Within DFT-r2SCAN, interstitial C impurity at an asymmetric Σ27 grain boundary in fcc Rh, (1 -4 1)/(-11 -4 5), misorientation 35.4° (site ranked 3 of 129 from the most stable by a learned potential, 1.09 solute atoms per nm²) (remark: not checked against measurements) is found to have a segregation energy from its most stable site in bulk Rh (negative if bound) of -0.99 eV. Within PBEsol ΔSCF on r²SCAN+rVV10 geometries, an F atom (bonded to Si; F-Si 1.65 Å; one of 2 alike) of intact adsorbed SiF4 on NH2/NH-terminated β-Si3N4(0001) with 6.0 NH2 nm⁻² and 6.0 NH nm⁻² (coverage 0.67 per nm²) (remark: its lab check passed, but had no case like this) is found to have a core-level F 1s binding energy (from the vacuum level of the adsorbate-free surface, calibrated to one measured line) of 689.48 eV.